Simulation summary

| Crystal | Space group | Case | Functional | Remark | Result |
|---|---|---|---|---|---|
| zinc-blende gallium arsenide | - | complex of an arsenic-on-gallium antisite and a gallium-on-arsenic antisite, charge +1, spin 1/2, about Cs symmetry, nucleus: Ga with 1 Ga at 2.39 Å and 3 As at 2.45 to 2.47 Å, 2.39 Å from the atom with the most spin | HSE06 | probably depends on the cell's size; sensitive to the k-mesh | spin density integrated over the atom's Voronoi cell 0.000 electrons; N_s↑ − N_s↓ in the atom's PAW sphere -0.004 electrons; integrated p spin density inside the atomic PAW sphere -0.005 electrons; d-orbital spin population in the atom's PAW sphere 0.005 electrons |
| chlorinated monoclinic HfO2(-111) holding 2.3 terminal Cl atoms and 6.9 bridging Cl atoms per nm² | - | etch step *HfCl2 + *O + HF(g) + HF(g) → *HfCl2-F + *O-H + HF(g), where F is shared with Hf (HF splitting its H-F bond over HfCl2 and O, with a second HF as the proton's relay), at a site where one Hf atom starts bonded to O at 1.98, O at 2.03, O at 2.06, O at 2.17, O at 2.31, Cl at 2.42, Cl at 2.73 Å, 1.31 nm² cell | r²SCAN+rVV10 | includes the strain of a crowded layer | r(Hf-F) at the TS, bond formed 2.41 Å; r(F-H) at the TS, bond formed 1.16 Å; r(O-H) at the TS, bond formed 1.28 Å; F-H interatomic distance at the saddle point, shorter of two bonds the reaction breaks 1.11 Å; F-H distance at the transition state, a bond that the reaction breaks, longer of two 1.14 Å; lower limit of the imaginary vibrational frequency at the transition state 831 cm-1 |
| a-In–Ga–Zn–O with cation ratio In:Ga:Zn = 10:1:1 | - | O atom (bonded to 4 In; 3.50 Å from the defect) at interstitial H (charge -1; as H on metal; nearest metals In at 1.9 Å, In at 2.2 Å, Ga at 2.9 Å, Zn at 2.9 Å and In at 3.1 Å) | LAK on r²SCAN geometries | such values missed their lab check; a learned potential made the glass; usually not the lowest form at this charge; the sign means little, as η is near 1 | ¹⁷O quadrupolar coupling constant C_Q 2.17 MHz |
| orthorhombic zirconium disilicide | Cmcm | Cl on Si's site near Si on Zr's site | LAK + defect scattering theory | not checked against measurements; less reliable, as a host atom has left its site; another form has nearly the same energy | Δρ_0,avg/c in the dilute limit 113 μΩ cm per at.% |
| (101)-oriented alpha-cristobalite SiO2 with 4.9 Q3 Si-OH surface sites per nm² | - | band of the rock of CH3 bonded to N (the 3rd highest in wavenumber of 4 such; 2 modes per cell) at the reacting site after the step O-H* + SiMe2(NMe2)2 → O-SiMe(NMe2)2* + CH4, A_cell = 1.6 nm² | r²SCAN+rVV10 | such values missed their lab check in r2SCAN+rVV10; the product may have lower forms | harmonic freq. (intensity-weighted avg.) 1174 cm-1; harmonic frequency with H replaced by D 941 cm-1 |
| Si_Se defect in a free-standing 1T-HfSe2 monolayer | - | - | HSE06 | a charge is only barely stable | highest thermodynamically stable charge state 2 e; lowest thermodynamically stable charge state -2 e |
| a-Ga-Zn-O (cation ratio Ga:Zn = 2:1) | - | Zn atom (neighbours O at 2.03, 2.03, 2.05, 2.06 and 2.11 Å; nearest metal Ga at 2.77 Å; 2.63 Å from the defect) at interstitial H (charge +1; as a hydroxyl; nearest metals Ga at 2.4 Å, Zn at 2.5 Å, Zn at 2.6 Å, Ga at 2.7 Å and Ga at 3.0 Å) | HSE06 on r²SCAN geometries | such values missed their lab check; a learned potential made the glass; includes a lasting rearrangement of the glass | C_Q(⁶⁷Zn) 21.6 MHz; electric field gradient asymmetry parameter 0.32 |
| Cu replacing Si at a (111) twin boundary in NiSi (MnP-type) | - | solute concentration per unit boundary area: 0.88 nm⁻² | r²SCAN + Landauer transport | this method missed its lab check on pure metals' clean boundaries; the solute hardly binds there; the solute's site lies off the boundary plane; may not be converged | change in specific resistance relative to the clean grain boundary 0.060 fΩ m²; specific resistance 1.61 fΩ m²; average reflection probability R 49.7 %; G/A (Landauer) 0.3079 ×10¹⁵ S/m² |
| CH occupying one Se site in an unsupported 1T-phase ZrSe2 monolayer | - | - | rev-vdW-DF2 | such values missed their lab check | E(+/-) - E_VBM -0.19 eV; E_CBM - E(+/-) 0.64 eV; ε(+1/-1) vs. vacuum -5.95 eV |
| RhCl(PF3)2* → RhCl(PF3)* + PF3* on Rh(100) | - | - | RPBE//rev-vdW-DF2 | it probably has a faster way to split | energy of the activated complex relative to the reactant in the gas phase -2.03 eV |
| a-In–Ga–Zn–O with cation ratio In:Ga:Zn = 4:2:3 | - | O atom (bonded to 2 In and 1 Zn; 3.16 Å from the defect) at an O vacancy (charge +2; the missing O was bonded to 1 In, 1 Ga and 1 Zn; nearest metals In at 2.3 Å, Zn at 2.7 Å, Zn at 2.7 Å, Ga at 3.2 Å and Ga at 3.4 Å) | HSE06 on r²SCAN geometries | such values missed their lab check; a learned potential made the glass; includes a lasting rearrangement of the glass | ¹⁷O quadrupolar coupling constant C_Q -3.46 MHz |
| the first transition state in the aqueous oxidation of the Si-Si bond of Si(SiH3)(OH)2-SiH3 (a cluster model of silicon) by HO2⁻ | - | 4 further explicit waters, etchant at 1 mol/L, multistep oxidation; at this point: Si-O forms | B3LYP-D4/C-PCM | - | Si–Si distance to the leaving group 2.346 Å; absolute value of the imaginary frequency 64 cm-1; forming Si–O bond distance 2.310 Å; entering group–reaction centre–leaving group angle 77 ° |
| Ga2O3 in the amorphous state | - | Ga atom (bonded to 4 O; to 5 O without the defect; 3.64 Å from the defect) at interstitial H (charge -1; as H on metal; nearest metals Ga at 1.6 Å, Ga at 2.5 Å, Ga at 3.0 Å, Ga at 3.2 Å and Ga at 3.3 Å) | HSE06 on r²SCAN geometries | such values missed their lab check; a learned potential made the glass; usually not the lowest form at this charge; includes a lasting rearrangement of the glass; the sign means little, as η is near 1 | gallium-71 quadrupolar coupling C_Q 9.3 MHz |
| orthorhombic titanium monosilicide | Pnma | dissolved Cr, element-rich limits at μ_i = μ_i(pure element) or where a vacancy formation energy reaches zero, other compounds neglected | r²SCAN | not checked against measurements | Ti-rich equilibrium activation enthalpy of interstitial diffusion, with its most stable site as the zero of energy 4.03 eV; Si-rich equilibrium activation enthalpy of interstitial diffusion, with its most stable site as the zero of energy 4.88 eV |
| trigonal diniobium nitride | P-31m | dissolved Au, element-rich limits at μ_i = μ_i(pure element) or where a vacancy formation energy reaches zero, other compounds neglected | r²SCAN | not checked against measurements; a lower, disordered structure isn't counted; this route is in doubt | Nb-rich equilibrium activation enthalpy of interstitial diffusion, with its most stable site as the zero of energy 4.44 eV; N-rich equilibrium activation enthalpy of interstitial diffusion, with its most stable site as the zero of energy 6.02 eV |
| bilayer of a-HfO2 on top of a-InGa3Zn2O8 | - | added Si atom (bonded to 4 O at 1.62 to 1.66 Å; 3.0 Å into the amorphous InGa3Zn2O8 from the interface) at Si on Ga's site with added H (charge +2; 1.8 Å into the amorphous InGa3Zn2O8 from the interface) in a stack | HSE06 ΔSCF | atoms' shifts narrowly missed their lab check; one small model of the interface; includes a wider rearrangement of the stack | XPS binding energy of Si 2p from the valence-band edge of amorphous InGa3Zn2O8, with single-line calibration to experiment 100.01 eV |